Crystal & System & Functional & Wiberg bond order from Y to the ligand's phosphoryl O & Lowest Y–O(H2O) WBI & Maximum Y–OH₂ Wiberg bond index \\
\hline
[Y(HPO$_4$)(H$_2$O)$_8$]⁺(aq) & capped square antiprismatic, singlet, ligand bound by 1 phosphoryl O, protonated at phosphoryl O; ligand, in any protonation state: phosphate & ωB97M-V/SMD//B3LYP-D4 with no outer waters & 0.48 & 0.23 & 0.30 \\